Simulation summary

1. C14 HfMn2 (P63/mmc): vdW-DF3-opt2 site-resolved spin magnetic moment of Hf 0.07 μB, site-resolved spin magnetic moment of Mn 0.89 μB
2. B2 HfCo: optB86b-vdW site-resolved spin magnetic moment of Hf 0.00 μB, site-resolved spin magnetic moment of Co 0.00 μB
3. C15 HfZn₂: BLYP site-resolved spin magnetic moment of Hf 0.34 μB